low-density amorphous InGaZnO4 (5.24 g/cm³), Ga atom (neighbours O at 1.92, 1.94 and 1.96 Å; nearest metal Zn at 3.09 Å; 1.81 Å from the defect) with the most spin in its sphere at an O vacancy holding one H (charge 0; as H on metal; the missing O was bonded to 2 Ga and 1 Zn; nearest metals Ga at 1.8 Å, Ga at 2.0 Å, Zn at 2.3 Å, In at 3.4 Å and In at 3.9 Å)
functional: HSE06 on r²SCAN geometries
remark: a learned potential made the glass; it may ionize in a larger cell; this form is never the stable one in HSE06
s-projected atomic spin population (PAW sphere): 0.213 electrons
p spin population ρp inside the atom's PAW sphere: 0.110 electrons
d spin density integrated over the atom's PAW sphere: 0.001 electrons